First-principles data

Rb2NiFeSe4 in Fddd
functional: r²SCAN+rVV10
net magnetization: 0.25 μB per atom

Ce4CBr2Cl3 in C2/m
functional: r²SCAN+U
net magnetization: 0.06 μB per atom

Ti3In3Al2 in P-62m
functional: r2SCAN meta-GGA
net magnetization: 0.00 μB per atom

CsZnPuCl6 in P312
functional: r²SCAN+U
net magnetization: 0.56 μB per atom

Ba2CuHgO4 in P4/mmm
functional: r²SCAN+U
net magnetization: 0.00 μB per atom

Sr5Ge2Bi2 in Cmce
functional: r²SCAN+rVV10
net magnetization: 0.00 μB per atom

Ca2YTcO6 in P21/c
functional: r2SCAN meta-GGA
net magnetization: 0.20 μB per atom

TiMnCu4Al2 in P4/mmm
functional: r2SCAN meta-GGA
net magnetization: 0.51 μB per atom

KCd2MoF8 in P2/m
functional: r²SCAN+U
net magnetization: 0.25 μB per atom

Y2NiRu in Fm-3m
functional: r2SCAN meta-GGA
net magnetization: 0.09 μB per atom

Np2AsON in P3m1
functional: r2SCAN meta-GGA
net magnetization: 1.20 μB per atom

Ni2NbAl in P63/mmc
functional: r2SCAN meta-GGA
net magnetization: 0.04 μB per atom

Nb14VPt in P4/mmm
functional: r2SCAN meta-GGA
net magnetization: 0.00 μB per atom

chalconatronite (Na2Cu(CO3)2·3H2O)
functional: r²SCAN+rVV10
net magnetization: 0.05 μB per atom

V4C2PS in P-6m2
functional: r2SCAN meta-GGA
net magnetization: 0.02 μB per atom

FePd5Zn4 in P4/mmm
functional: r2SCAN meta-GGA
net magnetization: 0.37 μB per atom

InW3O9 in P6mm
functional: r²SCAN+U
net magnetization: 0.03 μB per atom

K2TaBr2Cl4 in C2/m
functional: r²SCAN+rVV10
net magnetization: 0.00 μB per atom

SrLa2Sb2 in P4/mbm
functional: r²SCAN+rVV10
net magnetization: 0.00 μB per atom

Sr3YCo2O8 in Pm
functional: r²SCAN+U
net magnetization: 0.21 μB per atom

YNiRhIn in F-43m
functional: r2SCAN meta-GGA
net magnetization: 0.14 μB per atom

Sr2NiScPO3 in P4/nmm
functional: r2SCAN meta-GGA
net magnetization: 0.00 μB per atom

SrAmVO4 in I4mm
functional: r²SCAN+U
net magnetization: 1.14 μB per atom

Ba3InRh2O9 in P63/mmc
functional: r2SCAN meta-GGA
net magnetization: 0.00 μB per atom